{"compound": "FeRu3O6", "space_group": "Cmmm", "method": "r2SCAN+U", "volume-specific absorption cross-section σ_abs/V of a small sphere in H₂O (400–700 nm) [μm²/μm³]": 21, "volume-specific absorption cross-section σ_abs/V of a small sphere in H₂O (700–1350 nm) [μm²/μm³]": 9.0}
{"compound": "BiZrSi₂O₈", "space_group": "I-4m2", "method": "DFT (r2SCAN)", "volume-specific absorption cross-section σ_abs/V of a small sphere in H₂O (400–700 nm) [μm²/μm³]": 8.9, "volume-specific absorption cross-section σ_abs/V of a small sphere in H₂O (700–1350 nm) [μm²/μm³]": 14}